DFT results

Q: What does PBEsol+DMFT give for full-Heusler FeCo2Ga?
A: The long-time d-shell moment in the paramagnet (maximum over sites) is 2.582 μ_B and the largest equal-time local magnetic moment of any d shell is 2.788 μ_B.

Q: What does DFT-HSE06 give for the (11-20) surface plane of hexagonal Zr2NiAsP (P63/mmc) (7.6 Å film)?
A: The calculated energy gap is 0.00 eV.

Task: estimate the MS-PBEl result for the (101) surface plane of tetragonal Ca4InSb (P4/mmm) (12.9 Å film).
Answer: E_vac − E_VBM 2.28 eV

Task: estimate the DFT-HSE06 result for a C_N center (next to 3 Al and 1 In) in orthorhombic In3Al4N7 (Imm2) (1 in 14).
Answer: total spin magnetic moment of the cell 1 μ_B

Task: estimate the vdW-DF-cx result for a Ba_La center in hexagonal LaPdP (P63/mmc) (1 in 8) (remark: doubtful).
Answer: D(E) averaged from about 0.4 eV below to about 0.4 eV above EF 0.216 states/eV per atom

Q: What does DFT (LDA) give for the (100) surface plane of orthorhombic ordered Si1.5Ge0.5C (Pmn21) (9.3 Å film)?
A: The calculated minimum direct band gap is 0.432 eV.

Task: estimate the DFT-r2SCAN result for the (010) surface plane of orthorhombic InAl2Sb3 (Imm2) (20.0 Å film).
Answer: calculated energy gap 0.83 eV

Task: estimate the r2SCAN+SOC result for the (100) surface plane of tetragonal BaRhIrSn2 (P4/nmm) (4.6 Å film).
Answer: calculated energy gap 0.00 eV

Task: estimate the DFT-HSE06 result for a Vac_Ca⁰ center in hexagonal Ca2La3Sn3 (P63/mcm) (32-atom cell).
Answer: D(E) averaged from about 0.4 eV below to about 0.4 eV above EF 0.341 states/eV per atom

Q: What does rVV10 give for a neutral Hf vacancy (site 3 of 3) in Hf3ZrS6Se2 (Pm) (24-atom cell, from the pure elements)?
A: The defect formation enthalpy ΔHf is 6.35 eV.

Q: What does DFT-r2SCAN give for the (110) surface plane of tetragonal Ta8Ni (I4/mmm) (20.2 Å film)?
A: The surface energy is 2.78 J m-2.

Q: What does DFT-HSE06 give for the (010) surface plane of monoclinic Ru2Co3Ni2 (Cm) (3.6 Å film) (remark: doubtful: it includes the strain energy of another functional's geometry)?
A: The surface energy is 2.00 J m-2.

Task: estimate the BEEF-vdW result for a Vac_Rh⁰ center (11-fold site) in hexagonal SrRh6GeAs3 (P-6m2) (33-atom cell, from the pure elements) (remark: doubtful: it includes the strain energy of another functional's geometry).
Answer: defect formation enthalpy ΔHf 1.18 eV

Task: estimate the DFT-r2SCAN result for monoclinic Na3AgAl2B2S8 (C2).
Answer: average electron effective mass 0.33 m0

Q: What does DFT-PBEsol give for a Ta_Zr center in cubic LiZrPdAl (F-43m) (1 in 8)?
A: The substitution energy E_sub is 1.72 eV.

Task: estimate the DFT-HSE06 result for a Ca_Zn⁰ center (5-fold site) in tetragonal Ca2Au4Zn3Sn (P-4m2) (30-atom cell).
Answer: D(E) averaged from about 0.4 eV below to about 0.4 eV above EF 0.322 states/eV per atom